First-principles data

TaNbP4 (Cm); DFT-PBE (remark: doubtful); GH: 111.6 GPa; Hill-averaged Young's modulus: 271.2 GPa; polycrystalline Poisson's ratio ν (Hill average): 0.215; longitudinal sound velocity vl (polycrystalline): 6.702 km/s; isotropic aggregate VS: 4.038 km/s; θD from elastic constants: 526.7 K